Computed values

Crystal & System & Theory & Remark & Arrhenius desorption activation energy of the intact molecule at 250 °C [eV] & log10 of the rate coefficient for molecular desorption in s⁻¹ at 150 °C & log10 of the rate coefficient for molecular desorption in s⁻¹ at 250 °C & log10 of the rate coefficient for molecular desorption in s⁻¹ at 350 °C \\
\hline
amorphous SiO$_2$ surface with an OH density of 4.1 nm⁻² & (ethylcyclopentadienyl)(pyrrolyl)ruthenium adsorbed on a full inhibitor layer of acetic acid (bound by AcOH + OH* → C2H3O2* + H2O; 3.4 per nm²), less one molecule per cell,, surface cell area 1.45 nm² & transition-state theory on HSE06-D3(BJ)//r2SCAN+rVV10 & not checked against measurements; one patch of a glass that a learned potential made; the slab has a lower form; with estimated vibrations & 1.03 & 5.7 & 8.1 & 9.6 \\